PBEsol run on trigonal SiC (space group P3m1) (remark: doubtful: it includes the strain energy of another functional's geometry) finished: total energy with respect to the P63mc structure = 1.00 meV per atom